First-principles data

According to r2SCAN, Al_Si substitutional defect at a 30° Shockley partial with Si core in carborundum (F4̄3m) (Burgers vector 1/6⟨112⟩, line along ⟨110⟩, glide plane (111), core structure: glide set, with its core atoms paired along the line, one defect per 12.3 Å of line) (remark: this method missed its lab check in Si) has a segregation energy from the bulk (charge state -1) to the dislocation core (charge state +1), Fermi level at mid-gap, sign chosen so that positive means attraction of 0.72 eV and a dislocation binding energy of the defect with charge -1, positive if attractive of 0.43 eV.

According to r2SCAN, substitutional Re on the Si site at a perfect 60° dislocation in elemental silicon (Fd3̄m) (Burgers vector 1/2⟨110⟩, line along ⟨110⟩, glide plane (111), core structure: glide set, with a 5/7 ring and its core atoms paired along the line, one defect per 15.4 Å of line) (remark: this method missed its lab check) has a defect–dislocation binding energy at E_F = E_V + 0.21 eV, positive for attraction of 1.04 eV and a defect–dislocation binding energy at E_F = E_V + 0.34 eV, positive for attraction of 0.91 eV.